First-principles data

| Crystal | Space group | System | Method | Result |
|---|---|---|---|---|
| trigonal HfSnS$_2$Se$_2$ | #156 | - | LDA | computed minimum direct band gap 1.251 eV |
| antiperovskite Sr3PbO | Pm-3m | - | PBEsol | polycrystalline P-wave velocity 4.004 km/s; shear sound speed (polycrystalline) 2.493 km/s; Debye temperature from elastic wave velocities 272.9 K |
| WC-type niobium nitride | #187 | +2.25% biaxial strain in the (0001) plane | SevenNet-0 (machine-learned potential) | frequency of the lowest Γ-point optical mode (negative values denote imaginary frequencies) 474.8 cm^-1 |
| hexagonal Cu$_3$S$_2$Se | #187 | +2.4% uniaxial strain along [0001] | rev-vdW-DF2 | average DOS within approximately ±0.4 eV of the Fermi level 0.304 states/eV per atom |
| tetragonal gallium antimonide | #123 | - | PBEsol | average DOS within approximately ±0.2 eV of the Fermi level 0.530 states/eV per atom |
| Ni2Ge | P63/mmc | at 4.5 GPa | r²SCAN | average DOS within approximately ±0.2 eV of the Fermi level 0.571 states/eV per atom |
| TiTeSe | P3m1 | - | r2SCAN+rVV10 | average DOS within approximately ±0.2 eV of the Fermi level 0.341 states/eV per atom; mean Fermi speed 3.659 10⁵ m/s |
| orthorhombic CsRbSiBrI$_5$ | #44 | +1.6% biaxial strain in the (001) plane | GLLB-SC | effective mass of electrons 0.38 mₑ |